Calculated properties

Tl2C2O4 (P21/c) by r2SCAN => average Tl Bader charge 0.80 e, average C Bader charge 1.73 e, average O Bader charge -1.27 e
Y2CoNi3Ga4 (#115) by r2SCAN => average Y Bader charge 1.75 e, average Co Bader charge -0.46 e, average Ni Bader charge -0.76 e, average Ga Bader charge -0.19 e